Simulation summary

* amorphous InGaZnO4 of low density (5.24 g/cm³), O atom (bonded to 4 In; 3.40 Å from the defect) at an O vacancy (charge +2; the missing O was bonded to 1 In, 1 Ga and 1 Zn; nearest metals In at 2.6 Å, Zn at 2.9 Å and Zn at 3.4 Å): LAK on r²SCAN geometries (remark: such values missed their lab check; a learned potential made the glass; includes a lasting rearrangement of the glass) ¹⁷O QCC (C_Q) -3.44 MHz